{"formula": "zinc-blende CdTe", "sg": "F-43m, cubic", "case": "Rh_Cd", "xc": "r2SCAN+rVV10", "remark": "this charge state isn't settled", "r_min(Rh–Te), charge state q = +1 [Å]": 2.61, "off-center displacement of Rh (charge state +1) [Å]": 0.05}